Q: What does DFT (r2SCAN) give for cubic Cd$_3$PbS$_4$ (Pm$\bar{3}$m)?
A: The Poisson's ratio from the Hill-averaged bulk and shear moduli is 0.297, the longitudinal wave velocity of the polycrystalline aggregate is 4.296 km/s, the transverse elastic wave velocity in the polycrystal is 2.310 km/s and the Debye temperature derived from elastic moduli is 274.5 K.

Q: What does DFT (r2SCAN) give for cubic BRh$_3$Ta (Pm$\bar{3}$m)?
A: The Poisson's ratio from the Hill-averaged bulk and shear moduli is 0.435.

Q: What does N12 give for cubic AlNY$_3$ (Pm$\bar{3}$m)?
A: The Poisson's ratio from the Hill-averaged bulk and shear moduli is 0.209, the longitudinal wave velocity of the polycrystalline aggregate is 6.260 km/s, the transverse elastic wave velocity in the polycrystal is 3.796 km/s and the Debye temperature derived from elastic moduli is 452.0 K.

Task: estimate the DFT (r2SCAN) result for cubic Ga$_2$OY$_6$ (Fm$\bar{3}$m).
Answer: Poisson's ratio from the Hill-averaged bulk and shear moduli 0.286, longitudinal wave velocity of the polycrystalline aggregate 4.540 km/s, transverse elastic wave velocity in the polycrystal 2.485 km/s and Debye temperature derived from elastic moduli 287.1 K

Task: estimate the hybrid DFT (HSE06) result for cubic Br$_3$KYb (Pm$\bar{3}$m).
Answer: Poisson's ratio from the Hill-averaged bulk and shear moduli 0.282, longitudinal wave velocity of the polycrystalline aggregate 3.025 km/s, transverse elastic wave velocity in the polycrystal 1.668 km/s and Debye temperature derived from elastic moduli 167.8 K

Q: What does MACE-MPA-0 (machine-learned potential) give for cubic Ag$_7$Ni (Fm$\bar{3}$m)?
A: The Poisson's ratio from the Hill-averaged bulk and shear moduli is 0.345, the longitudinal wave velocity of the polycrystalline aggregate is 3.675 km/s, the transverse elastic wave velocity in the polycrystal is 1.786 km/s and the Debye temperature derived from elastic moduli is 231.5 K.

Task: estimate the hybrid DFT (HSE06) result for hexagonal Ni$_7$W (P$\bar{6}$m2).
Answer: Poisson's ratio from the Hill-averaged bulk and shear moduli 0.339, longitudinal wave velocity of the polycrystalline aggregate 5.626 km/s, transverse elastic wave velocity in the polycrystal 2.776 km/s and Debye temperature derived from elastic moduli 417.1 K

Task: estimate the DFT (PBEsol) result for cubic H$_6$K$_2$Pd (Fm$\bar{3}$m).
Answer: Poisson's ratio from the Hill-averaged bulk and shear moduli 0.269, longitudinal wave velocity of the polycrystalline aggregate 3.467 km/s, transverse elastic wave velocity in the polycrystal 1.950 km/s and Debye temperature derived from elastic moduli 264.0 K